| Crystal | Symmetry | System | Theory | Result |
|---|---|---|---|---|
| NiZnInSb | P3m1, no. 156 | - | SevenNet-0 (machine-learned potential) | lowest optical phonon at the zone centre (negative if imaginary) 76.34 cm⁻¹ |
| Y3AlO6 | R3 | - | PBE | calculated band gap 4.66 eV |
| MgPbS2 | Pmmn | (010) surface, 17.1 Å film | PBE | ionization potential 4.64 eV |
| MoGeSi | I4mm, no. 107 | (110) surface, 11.5 Å film | PBEsol | surface energy 2.20 J/m2 |